| Crystal | Case | Method | Remark | Result |
|---|---|---|---|---|
| transition state of the gas-phase oxidative addition Ir(EtCp)(CO) + SiH4 → IrH(EtCp)(SiH3)(CO) | reaction in the triplet state | ωB97X-D3(BJ) | - | imaginary frequency magnitude 140 1/cm; Hirshfeld group charge Q of the atoms originating from the first reactant 0.05 e; excess of spin-up over spin-down electrons on the first reactant's atoms 1.80 |
| the transition state of the gas-phase protolysis TaCl5 + CH3CH2OH → Ta(CH3CH2O)Cl4 + HCl | singlet path | ωB97X-D3(BJ) | - | imaginary frequency magnitude 687 1/cm; Hirshfeld group charge Q of the atoms originating from the first reactant -0.06 e |
| transition state of the gas-phase abstraction Cu(acac)2 + NH2 → Cu(CH3C(O)CHC(CH2)O)(acac) + NH3 | triplet path; acac: acetylacetonate | ωB97X-D3(BJ) | - | imaginary frequency magnitude 1818 1/cm; C–N bond length (additional bond between the reactants) 2.56 angstrom; Mayer bond index of the additional C–N bond joining the two reactants 0.13; Hirshfeld group charge Q of the atoms originating from the first reactant 0.03 e; excess of spin-up over spin-down electrons on the first reactant's atoms 1.44 |
| abstraction saddle point of the gas-phase reaction IrCl(CO)3 + SiH3 → Ir(CO)3 + SiH3Cl | doublet pathway | ωB97X-D3(BJ) | - | imaginary frequency magnitude 150 1/cm; Ir–Si bond length (additional bond between the reactants) 2.64 angstrom; Mayer bond index of the additional Ir–Si bond joining the two reactants 0.47; Hirshfeld group charge Q of the atoms originating from the first reactant -0.03 e; excess of spin-up over spin-down electrons on the first reactant's atoms 0.90 |
| transition state for conversion of RuCl4 and N2H4 into Ru(NH2NH)Cl3 and HCl by homogeneous vapor-phase protonolysis | reaction in the triplet state | ωB97X-D3(BJ) | - | imaginary frequency magnitude 522 1/cm; Hirshfeld group charge Q of the atoms originating from the first reactant -0.29 e; excess of spin-up over spin-down electrons on the first reactant's atoms 1.96 |
| transition state of the gas-phase ligand exchange Ir(hfac)(CO)2 + SiH2Cl2 → IrCl(CO)2 + SiH2ClOC(CF3)(CHC(CF3)(O)) | singlet path; hfac: hexafluoroacetylacetonate | ωB97X-D3(BJ) | - | imaginary frequency magnitude 60 1/cm; Hirshfeld group charge Q of the atoms originating from the first reactant 0.09 e |
| transition state for gas-phase ligand exchange between MoF5 and SiH(CH3)3 to give MoHF4 and SiF(CH3)3 | doublet pathway | ωB97X-V | - | imaginary frequency magnitude 203 1/cm; Mo–Si bond length (additional bond between the reactants) 3.08 angstrom; Mayer bond index of the additional Mo–Si bond joining the two reactants 0.20; Hirshfeld group charge Q of the atoms originating from the first reactant -0.19 e; excess of spin-up over spin-down electrons on the first reactant's atoms 1.00 |
| first transition state in the aqueous cleavage of the Si-O bond of Si(OH)F2-OH by water | 3 further explicit waters, in pure water, associative path; at this point: Si-O forms | B3LYP-D4/C-PCM | the vibrations don't confirm a saddle | imaginary frequency magnitude 12 1/cm |
| transition state for gas-phase ligand exchange between TaHBr4 and SiH4 to give TaH2Br3 and SiH3Br | singlet-state reaction | ωB97X-D3(BJ) | - | imaginary frequency magnitude 242 1/cm; Ta–Si bond length (additional bond between the reactants) 3.21 angstrom; Mayer bond index of the additional Ta–Si bond joining the two reactants 0.20; Hirshfeld group charge Q of the atoms originating from the first reactant 0.02 e |
| transition state of the gas-phase ligand exchange SiH2(CH3)2 + SiH4 → SiH3CH3 + SiH3CH3 | singlet-state reaction | ωB97X-D3(BJ) | - | imaginary frequency magnitude 504 1/cm; bond length d_Si–Si of the additional intermolecular bond between the reactants 2.60 angstrom; Mayer bond index of the additional Si–Si bond between the reactant fragments 0.34; Hirshfeld group charge Q of the atoms originating from the first reactant 0.09 e |
| transition state for gas-phase ligand exchange between ZrF4 and SiCl4 to give ZrClF3 and SiCl3F | singlet-state reaction | ωB97X-D3(BJ) | - | imaginary frequency magnitude 63 1/cm; Zr–Cl bond length (additional bond between the reactants) 2.82 angstrom; Mayer bond index of the additional Zr–Cl bond joining the two reactants 0.30; Hirshfeld group charge Q of the atoms originating from the first reactant -0.10 e |
| transition state of the gas-phase protolysis Co(EtCp)2 + CH3OH → Co(CH3O)(EtCp) + EtCpH | quartet path; EtCpH: 1-ethylcyclopentadiene | ωB97X-D3(BJ) | - | imaginary frequency magnitude 1040 1/cm; Hirshfeld group charge Q of the atoms originating from the first reactant 0.08 e; excess of spin-up over spin-down electrons on the first reactant's atoms 2.90 |
| transition state for gas-phase ligand exchange between AlH(CH3)2 and SiF4 to give AlH(CH3)F and SiF3CH3 | singlet-state reaction | ωB97X-D3(BJ) | - | imaginary frequency magnitude 172 1/cm; Hirshfeld group charge Q of the atoms originating from the first reactant 0.03 e |
| the transition state of the gas-phase silylation Ta(N(CH3)2)5 + Si2H6 → Ta(N(CH3)2)4(SiH3) + SiH3N(CH3)2 | singlet path | ωB97X-D3(BJ) | - | imaginary frequency magnitude 128 1/cm; Ta–Si bond length (additional bond between the reactants) 3.22 angstrom; Mayer bond index of the additional Ta–Si bond joining the two reactants 0.14; Hirshfeld group charge Q of the atoms originating from the first reactant 0.27 e |
| transition state of the gas-phase abstraction Rh(Me-amd)(CO)2 + Cl → Rh(CH3NC(CH3)NCH2)(CO)2 + HCl | doublet path; Me-amd: N,N'-dimethylacetamidinate | ωB97X-D3(BJ) | - | imaginary frequency magnitude 383 1/cm; Rh–Cl bond length (additional bond between the reactants) 3.14 angstrom; Mayer bond index of the additional Rh–Cl bond joining the two reactants 0.22; Hirshfeld group charge Q of the atoms originating from the first reactant 0.41 e; excess of spin-up over spin-down electrons on the first reactant's atoms 0.78 |
| the transition state of the gas-phase protolysis SiH3N(CH3)2 + CH3CH(CH3)OH → SiH3OCH(CH3)2 + HN(CH3)2 | singlet path | ωB97X-D3(BJ) | - | imaginary frequency magnitude 1159 1/cm; Hirshfeld group charge Q of the atoms originating from the first reactant 0.07 e |
| transition state of the gas-phase oxidative addition NbHCp2 + NH3 → NbH2(NH2)Cp2 | reaction in the triplet state | ωB97X-D3(BJ) | - | imaginary frequency magnitude 512 1/cm; Hirshfeld group charge Q of the atoms originating from the first reactant 0.06 e; excess of spin-up over spin-down electrons on the first reactant's atoms 1.25 |
| transition state of the gas-phase oxidative addition CuCp + SiH2Cl2 → Cu(SiH2Cl)CpCl | singlet-state reaction | ωB97X-D3(BJ) | - | imaginary frequency magnitude 80 1/cm; Hirshfeld group charge Q of the atoms originating from the first reactant 0.14 e |
| transition state of the gas-phase protolysis Mo(N(CH3)2)4 + (CH3)3CNH2 → Mo((CH3)3CNH)(N(CH3)2)3 + HN(CH3)2 | singlet-state reaction | ωB97X-D3(BJ) | - | imaginary frequency magnitude 680 1/cm; Hirshfeld group charge Q of the atoms originating from the first reactant 0.17 e |
| transition state for gas-phase ligand exchange between WOF4 and SiCl(CH3)3 to give WOClF3 and SiF(CH3)3 | singlet-state reaction | ωB97X-D3(BJ) | - | imaginary frequency magnitude 170 1/cm; Hirshfeld group charge Q of the atoms originating from the first reactant -0.15 e |
| transition state for conversion of Mo(OH)3F3 and H2O into Mo(OH)4F2 and HF by homogeneous vapor-phase protonolysis | singlet-state reaction | ωB97X-D3(BJ) | - | imaginary frequency magnitude 118 1/cm; Hirshfeld group charge Q of the atoms originating from the first reactant 0.03 e |
| the transition state of the gas-phase protolysis TaH3Cp2 + CH3OH → TaH3(CH3O)Cp + CpH | singlet path | ωB97X-D3(BJ) | - | imaginary frequency magnitude 1048 1/cm; Hirshfeld group charge Q of the atoms originating from the first reactant -0.04 e |
| the transition state of the gas-phase protolysis Hf(N(CH3)2)3Cp + CH3OH → Hf(N(CH3)2)3(CH3O) + CpH | singlet path | ωB97X-D3(BJ) | - | imaginary frequency magnitude 1119 1/cm; Hirshfeld group charge Q of the atoms originating from the first reactant 0.01 e |
| transition state in the aqueous cleavage of the Hf-O bond of Hf(OH)3-OY(OH)2(H2O) (a cluster model of doped or mixed HfO2) by OH⁻ | 3 further explicit waters, etchant at 1 mol/L, hydrolysis; at this point: Hf-O breaks | B3LYP-D4/C-PCM | - | imaginary frequency magnitude 74 1/cm |
| transition state of the gas-phase reaction Hf(MeCp)2(CH3)2 + cyclo[NHSiH2NHSiH2] → Hf(NHSiH2NHSiH2(cyclo[C(CH3)CHCHCHCH]))(MeCp)(CH3)2 | singlet path; second reactant: a molecular model of a silazane ring of two Si; surface modeled: silicon nitride | ωB97X-D3(BJ) | - | imaginary frequency magnitude 122 1/cm; Hirshfeld group charge Q of the atoms originating from the first reactant 0.17 e |
| TS for the gas-phase reaction of Si(CH3)3(OCH3) with SiCl(OSiH3)3 to give SiCl(CH3)3 and Si(OCH3)(OSiH3)3 | singlet path; second reactant: a molecular model of a chloride; surface modeled: silica | ωB97X-D3(BJ) | - | imaginary frequency magnitude 95 1/cm; Hirshfeld group charge Q of the atoms originating from the first reactant 0.14 e |
| abstraction saddle point of the gas-phase reaction GeCl2 + SiCl3 → GeCl + SiCl4 | doublet pathway | ωB97X-D3(BJ) | - | imaginary frequency magnitude 46 1/cm; Ge–Si bond length (additional bond between the reactants) 2.59 angstrom; Mayer bond index of the additional Ge–Si bond joining the two reactants 0.55; Hirshfeld group charge Q of the atoms originating from the first reactant 0.03 e; excess of spin-up over spin-down electrons on the first reactant's atoms 0.64 |
| first-order saddle point along the gas-phase oxidative-addition pathway from Rh(CH2CHCH2)(CO)2 + HF to RhH(CH2CHCH2)F(CO)2 | singlet-state reaction | ωB97X-D3(BJ) | - | imaginary frequency magnitude 1022 1/cm; Hirshfeld group charge Q of the atoms originating from the first reactant 0.31 e |
| transition state of the gas-phase oxidative addition Mo(EtCp)2 + NH3 → MoH(EtCp)2(NH2) | reaction in the triplet state | ωB97X-D3(BJ) | - | imaginary frequency magnitude 1309 1/cm; Hirshfeld group charge Q of the atoms originating from the first reactant 0.07 e; excess of spin-up over spin-down electrons on the first reactant's atoms 1.76 |
| the transition state of the gas-phase protolysis SiHCl2I + HI → SiHClI2 + HCl | singlet path | ωB97X-D3(BJ) | - | imaginary frequency magnitude 320 1/cm; Hirshfeld group charge Q of the atoms originating from the first reactant 0.07 e |
| transition state for gas-phase ligand exchange between InH2Cl and SiH4 to give InH3 and SiH3Cl | singlet-state reaction | ωB97X-D3(BJ) | - | imaginary frequency magnitude 342 1/cm; In–Si bond length (additional bond between the reactants) 3.13 angstrom; Mayer bond index of the additional In–Si bond joining the two reactants 0.17; Hirshfeld group charge Q of the atoms originating from the first reactant 0.07 e |
| first transition state in the aqueous cleavage of the Hf-O bond of Hf(OH)3-OZr(OH)3 (a cluster model of doped or mixed HfO2) by H2O2 (keeping its O-O bond) | 3 further explicit waters, etchant at 1 mol/L, a path on which the metal first binds the new group; at this point: Hf-O forms | B3LYP-D4/C-PCM | - | imaginary frequency magnitude 87 1/cm; d(Hf–O) of the forming bond 3.007 angstrom; angle of the bond being formed to the leaving-group bond 70 ° |